Task: estimate the r2SCAN+rVV10 result for interstitial oxygen near the interface between amorphous HfO2 and monolayer WSe2 (0.1 Å into the monolayer WSe2 from interface 1, bonded to 1 Hf + 1 Se at charge 0, bonded to 3 Hf at charge -2) (remark: one site in one model; a metastable level in HSE06; includes a wider rearrangement of the stack; not converged with the cell's size; the same calculation in HSE06 missed its lab check).
Answer: transition level above valence band of monolayer WSe2 (0/-1) 0.38 eV